Computed values

Crystal & Space group & System & Theory & Remark & Result \\
\hline
Rb3FeO3 & C2/m, No. 12 & - & r²SCAN+U & - & mass per unit volume 4.23 g/cm^3; ΔE vs. competing phases -1 meV per atom \\
NbSb7F40 & P-1, No. 2 & - & rev-vdW-DF2 & - & mass per unit volume 3.99 g/cm^3; ΔE vs. competing phases 10 meV per atom \\
Na3GdI6 & C2, No. 5 & - & r²SCAN+U ΔSCF, scaled to measurement & - & estimated lowest 4f→5d absorption energy of Ce³⁺ 3.16 eV \\
Na6Sr18PbRu5O36 & P-3, No. 147 & - & r2SCAN & - & ΔH_f -2.40 eV/atom \\
Ba2AuBi & Fm-3m, No. 225 & - & HSE06 & - & computed band-gap energy 0.77 eV \\
Cu8TlAl27As18Se18 & Pm, No. 6 & nonmagnetic calculation & r²SCANh & - & mass per unit volume 4.31 g/cm^3 \\
Mn2FeTaO6 & R3 & - & r²SCAN+U & - & magnetic moment per atom 0.00 μ_B/atom \\
Ba2PbSb2O8 & R-3m, No. 166 & - & r2SCAN & - & elastic shear modulus 26 GPa; modulus of elasticity 70 GPa \\
I3Br (10-3) & P-1, No. 2 & - & r²SCAN+rVV10 & - & specific surface energy 0.13 J m-2 \\
MgFe2O6 & P-31m, No. 162 & - & HSE06 & - & computed band-gap energy 2.01 eV \\
Al5C3N (20-21) & P6_3mc, No. 186 & - & r2SCAN & may be polar & specific surface energy 1.87 J m-2 \\
NaB6 & Pm-3m & (111) surface & r2SCAN & - & E_vac − E_F 5.24 eV \\
NaSbF6 & Fm-3m, No. 225 & - & G0W0@r²SCAN & - & quasi-particle gap from single-shot GW 11.09 eV \\
In2SbAs & P-4m2, No. 115 & point defect Na_i & a hydrogen-like model (on r²SCAN+rVV10's band mass) & a hydrogen-like estimate & donor ionization energy 0.00 eV; deepest defect transition level, from the nearer of the VBM and CBM 0.00 eV \\
IrZnIn & Pmmm, No. 47 & - & RPBE & - & energy of adsorption of OH (GGA-RPBE) -0.05 eV; ΔE_Cl (RPBE) -0.85 eV; relative adsorption energy E_ad(Cl) − E_ad(OH) at the RPBE level -0.797 eV \\
L10 CoPt (201) & P4/mmm, No. 123 & - & r²SCAN+rVV10 & - & E_vac − E_F 4.88 eV \\